DFT results

dissociative attachment process e + RuS2 → S⁻ + RuS in the gas phase; CCSD(T)//ωB97X-D3(BJ) (remark: not checked against measurements; some of this molecule's thresholds have a large triples correction; a ground state's spin is unsure); thermodynamic threshold (T = 0 K): 1.82 eV
dissociative attachment process e + BFBr → F + BBr⁻ in the gas phase; r²SCAN-D4//ωB97X-D3(BJ) (remark: not checked against measurements); thermodynamic threshold (T = 0 K): 5.41 eV
gas-phase ion-pair formation e⁻ + SiMeBr2 → SiMeBr⁺ + Br⁻ + e⁻; PBE0-D3(BJ)//ωB97X-D3(BJ) (remark: not checked against measurements); thermodynamic threshold (T = 0 K): 7.90 eV
the gas-phase dissociative ionization e⁻ + Si(SiCl3)Cl2 → SiCl2 + SiCl3⁺ + 2 e⁻; PBE0-D3(BJ)//ωB97X-D3(BJ) (remark: not checked against measurements); thermodynamic threshold (T = 0 K): 9.64 eV
the gas-phase dissociative electron attachment e⁻ + tBuNH2 → (CH3)2CNH2 + CH3⁻, parent molecule: tert-butylamine; PBE0-D3(BJ)//ωB97X-D3(BJ) (remark: not checked against measurements); thermodynamic threshold (T = 0 K): 3.32 eV
gas-phase ion-pair formation e⁻ + Hf(OtBu)4 → Hf(OtBu)3⁺ + OtBu⁻ + e⁻; PBE0-D3(BJ)//ωB97X-D3(BJ) (remark: not checked against measurements); thermodynamic threshold (T = 0 K): 9.00 eV
gas-phase ion-pair formation e⁻ + Zr(NMe2)(OH) → Zr(NMe2)⁺ (rearranged) + OH⁻ + e⁻; r²SCAN-D4//ωB97X-D3(BJ) (remark: not checked against measurements; a ground state's spin is unsure); thermodynamic threshold (T = 0 K): 9.37 eV
the gas-phase dissociative electron attachment e⁻ + RuH(PF3)4 → RuH(PF3)3⁻ + PF3; r²SCAN-D4//ωB97X-D3(BJ) (remark: not checked against measurements); thermodynamic threshold (T = 0 K): -0.97 eV
the gas-phase ion-pair formation e⁻ + AsOI → AsO⁺ + I⁻ + e⁻; CCSD(T)//ωB97X-D3(BJ) (remark: not checked against measurements); thermodynamic threshold (T = 0 K): 7.43 eV
the gas-phase dissociative electron attachment e⁻ + GaH2(OiPr) → GaH(OiPr) + H⁻; ωB97M-V//ωB97X-D3(BJ) (remark: not checked against measurements); thermodynamic threshold (T = 0 K): 2.60 eV
RuH⁺ formation from gas-phase RuHCl (e⁻ + RuHCl → RuH⁺ + Cl + 2e⁻); PBE0-D3(BJ)//ωB97X-D3(BJ) (remark: not checked against measurements; a ground state's spin is unsure); thermodynamic threshold (T = 0 K): 11.76 eV
electron-impact ion-pair formation from gas-phase WBr4 giving WBr3⁺ and Br⁻; ωB97M-V//ωB97X-D3(BJ) (remark: not checked against measurements; a ground state's spin is unsure); thermodynamic threshold (T = 0 K): 8.01 eV